Computed values

gas-phase dissociation InMe2(NEtMe) → InMe(NEtMe) + CH3 by r2SCAN-D4//ωB97X-D3(BJ) (remark: not checked against measurements) => bond dissociation energy (BDE) at 0 K 2.40 eV
gas-phase dissociation SiCpH2 → SiH2 + Cp by r2SCAN-D4//ωB97X-D3(BJ) (remark: not checked against measurements) => bond dissociation energy (BDE) at 0 K 2.25 eV
gas-phase MoOS2 fragmenting into MoS2 and atomic oxygen by B2GP-PLYP-D3(BJ)//ωB97X-D3(BJ) (remark: not checked against measurements; spin-contaminated) => bond dissociation energy (BDE) at 0 K 6.26 eV
gas-phase TiCl3(O2CH) fragmenting into TiCl2(O2CH) and atomic chlorine by ωB97M-V//ωB97X-D3(BJ) (remark: not checked against measurements) => bond dissociation energy (BDE) at 0 K 3.01 eV
gas-phase OsOCl4 fragmenting into OsCl4 and atomic oxygen by B2GP-PLYP-D3(BJ)//ωB97X-D3(BJ) (remark: not checked against measurements; a ground state's spin is unsure) => bond dissociation energy (BDE) at 0 K 5.16 eV
the gas-phase dissociation Te(CF3)Cl → TeCl + CF3 by B2GP-PLYP-D3(BJ)//ωB97X-D3(BJ) (remark: not checked against measurements) => bond dissociation energy (BDE) at 0 K 1.99 eV
gas-phase dissociation NiMe → Ni + CH3 by r2SCAN-D4//ωB97X-D3(BJ) (remark: not checked against measurements; the double hybrid and the other functionals disagree; an electronic state is unsure) => bond dissociation energy (BDE) at 0 K 2.41 eV
the gas-phase dissociation RhCp(C2H4) → RhCp + C2H4 by B2GP-PLYP-D3(BJ)//ωB97X-D3(BJ) (remark: not checked against measurements) => bond dissociation energy (BDE) at 0 K 2.13 eV
the gas-phase dissociation AlMe3(NCMe) → AlMe2(NCMe) + CH3, NCMe: acetonitrile by B2GP-PLYP-D3(BJ)//ωB97X-D3(BJ) (remark: not checked against measurements) => bond dissociation energy (BDE) at 0 K 3.14 eV
reaction MoF(NH2)(g) → MoF(g) + NH2(g) by ωB97M-V//ωB97X-D3(BJ) (remark: not checked against measurements) => bond dissociation energy (BDE) at 0 K 3.48 eV
gas-phase dissociation MoMe2 → MoMe + CH3 by CCSD(T)//ωB97X-D3(BJ) (remark: not checked against measurements) => bond dissociation energy (BDE) at 0 K 2.30 eV
gas-phase SiF2BrI fragmenting into SiFBrI and atomic fluorine by B2GP-PLYP-D3(BJ)//ωB97X-D3(BJ) (remark: not checked against measurements) => bond dissociation energy (BDE) at 0 K 6.45 eV
the gas-phase dissociation Si(SiCl3)Cl → Si(SiCl3) + Cl by ωB97M-V//ωB97X-D3(BJ) (remark: not checked against measurements) => bond dissociation energy (BDE) at 0 K 4.27 eV
the gas-phase dissociation MoO(NMe2) → Mo(NMe2) + O by CCSD(T)//ωB97X-D3(BJ) (remark: not checked against measurements; some of this molecule's thresholds have a large triples correction) => bond dissociation energy (BDE) at 0 K 6.83 eV
gas-phase dissociation GeH3(SMe) → GeH3 + SMe by ωB97M-V//ωB97X-D3(BJ) (remark: not checked against measurements) => bond dissociation energy (BDE) at 0 K 3.12 eV
gas-phase dissociation BBr3(PMe3) → BBr2(PMe3) + Br by PBE0-D3(BJ)//ωB97X-D3(BJ) (remark: not checked against measurements) => bond dissociation energy (BDE) at 0 K 3.85 eV